Computed values

compound & case & functional & remark & result \\
\hline
pristine (101) face of TiO2 in the anatase structure & ordered monolayer of the phosphonic acid C12H11O3P (R-PO(OH)2 → RPO3H* + H*, R = biphenyl-4-yl, H* on a surface anion) & BEEF-vdW on rev-vdW-DF2 geometries & this kind of calculation missed its lab check; at one density or more, not every molecule is bonded to the surface; at one density or more, protons moved, so the layer isn't quite the equation's product & most favourable monolayer density in terms of energy per molecule (of 2.58, 3.45 and 5.17) 3.45 molecules/nm² \\
clean Ir(111) & ordered monolayer of the carboxylic acid C19H38O2 (R-COOH → RCOO* + ½ H2, R = octadecyl) & optB88-vdW on rev-vdW-DF2 geometries & this kind of calculation missed its lab check & most favourable monolayer density in terms of energy per molecule (of 3.93, 4.49 and 5.24) 4.49 molecules/nm² \\
α-Al2O3(0001) (hydroxylated, 15.3 μ-OH/nm²) & ordered monolayer of the silanetriol C10H7F17O3Si (O-H* + R-Si(OH)3 → O-Si(OH)2R* + H2O, R = 1H,1H,2H,2H-perfluorodecyl) & rev-vdW-DF2 & this kind of calculation missed its lab check; the silanes aren't cross-linked & most favorable packing density by energy per molecule (2.56 or 3.41) 2.56 molecules/nm² \\
clean Cu(111) & ordered monolayer of the thiol C12H26S (R-SH → RS* + ½ H2, R = dodecyl) & optB88-vdW on rev-vdW-DF2 geometries & this kind of calculation missed its lab check; without the metal adatoms that real thiolates bind & most favourable monolayer density in terms of energy per molecule (of 3.64, 4.55 and 5.21) 3.64 molecules/nm² \\
pristine (001) facet of monoclinic-phase HfO2 & ordered monolayer of the phosphonic acid C11H25O4P (R-PO(OH)2 → RPO3H* + H*, R = 11-hydroxyundecyl, H* on a surface anion) & r²SCAN+rVV10 on rev-vdW-DF2 geometries & this kind of calculation missed its lab check; at one density or more, includes a rearrangement of the surface; at one density or more, protons moved, so the layer isn't quite the equation's product & most favorable packing density by energy per molecule (2.53 or 3.79) 2.53 molecules/nm² \\
bare monoclinic WO3(001) & ordered monolayer of the thiol C12H23F3S (R-SH → RS* + H*, R = 12,12,12-trifluorododecyl, H* on a surface anion) & rev-vdW-DF2 & this kind of calculation missed its lab check; at one density or more, protons moved, so the layer isn't quite the equation's product & most favorable packing density by energy per molecule (1.84 or 3.69) 3.69 molecules/nm² \\
clean W(110) & ordered monolayer of the phosphonic acid C10H6F17O3P (R-PO(OH)2 → RPO3H* + ½ H2, R = 1H,1H,2H,2H-perfluorodecyl) & BEEF-vdW on rev-vdW-DF2 geometries & this kind of calculation missed its lab check & most favourable monolayer density in terms of energy per molecule (of 2.36, 2.83 and 3.54) 3.54 molecules/nm² \\
bare Cu2O(111) surface & ordered monolayer of the alcohol C8H18O (R-OH → RO* + H*, R = octyl, H* on a surface anion) & optB88-vdW on rev-vdW-DF2 geometries & this kind of calculation missed its lab check; a non-stoichiometric surface may be more stable; at one density or more, not every molecule is bonded to the surface; at one density or more, protons moved, so the layer isn't quite the equation's product; at one density or more, includes a rearrangement of the surface & most favorable packing density by energy per molecule (3.23 or 4.84) 3.23 molecules/nm² \\
clean Ru(0001) & ordered monolayer of the sulfonic acid C8H18O3S (R-SO3H → RSO3* + ½ H2, R = octyl) & optB88-vdW on rev-vdW-DF2 geometries & this kind of calculation missed its lab check & most favourable monolayer density in terms of energy per molecule (of 3.17, 3.97 and 4.54) 4.54 molecules/nm² \\
clean Au(111) & ordered monolayer of the thiol C11H25NS (R-SH → RS* + ½ H2, R = 11-aminoundecyl) & r²SCAN+rVV10 on rev-vdW-DF2 geometries & this kind of calculation missed its lab check; without the metal adatoms that real thiolates bind; without the herringbone reconstruction & most favourable monolayer density in terms of energy per molecule (of 3.92, 4.58 and 5.49) 3.92 molecules/nm² \\
clean Ag(111) & ordered monolayer of the phosphonic acid C18H39O3P (R-PO(OH)2 → RPO3H* + ½ H2, R = octadecyl) & r²SCAN+rVV10 on rev-vdW-DF2 geometries & this kind of calculation missed its lab check & most favourable monolayer density in terms of energy per molecule (of 3.47, 3.97 and 4.63) 3.97 molecules/nm² \\
hydroxylated α-quartz SiO2(0001) (9.7 geminal silanols/nm²) & ordered monolayer of the silanetriol C12H28O3Si (O-H* + R-Si(OH)3 → O-Si(OH)2R* + H2O, R = dodecyl) & r²SCAN+rVV10 on rev-vdW-DF2 geometries & this kind of calculation missed its lab check; the silanes aren't cross-linked; at one density or more, includes a rearrangement of the surface & most favorable packing density by energy per molecule (3.25 or 4.87) 4.87 molecules/nm² \\
bare TiN(100) surface & ordered monolayer of the amine C8H19N (R-NH2 → RNH2*, R = octyl) & r²SCAN+rVV10 on rev-vdW-DF2 geometries & this kind of calculation missed its lab check & most favourable monolayer density in terms of energy per molecule (of 3.2, 3.74 and 4.48) 3.20 molecules/nm² \\
Si(111), with one H on each top Si atom & ordered monolayer of the alkene C20H40 (Si-H* + R-CH=CH2 → Si-CH2CH2R*, R = octadecyl) & rev-vdW-DF2 & this kind of calculation missed its lab check & most favourable monolayer density in terms of energy per molecule (of 3.13, 3.91 and 5.21) 3.91 molecules/nm² \\
bare wurtzite ZnO(10-10) & ordered monolayer of the phosphonic acid C4H11O3P (R-PO(OH)2 → RPO3H* + H*, R = butyl, H* on a surface anion) & rev-vdW-DF2 & this kind of calculation missed its lab check; at one density or more, a proton has passed between the heads, so the equation gives their average form; at one density or more, protons moved, so the layer isn't quite the equation's product & most favourable monolayer density in terms of energy per molecule (of 2.39, 2.98 and 3.98) 2.39 molecules/nm² \\
clean Mo(110) & ordered monolayer of the thiol C11H24OS (R-SH → RS* + ½ H2, R = 11-hydroxyundecyl) & BEEF-vdW on rev-vdW-DF2 geometries & this kind of calculation missed its lab check & most favourable monolayer density in terms of energy per molecule (of 3.58, 4.09 and 4.77) 3.58 molecules/nm² \\